Calculated properties

## pristine (010) facet of Pnma NiSi (smallest lattice constant b), S atom (bonded to 2 H, and to 2 Ni of the surface) of intact adsorbed H2S, coverage 0.89 × 10¹⁴ cm⁻²
r²SCAN+rVV10 results
remark: the thin slab distorts; the surface is metastable, as it has a lower form; at best metastable, as a reacted form is lower; a bond of the surface opens
shortest bond length S-H: 1.35 Å
longest bond length S-H: 1.36 Å
shortest bond length S-Ni (to the surface): 2.17 Å
longest bond length S-Ni (to the surface): 2.19 Å
height above the adsorbate-free surface's top heavy atom: 1.7 Å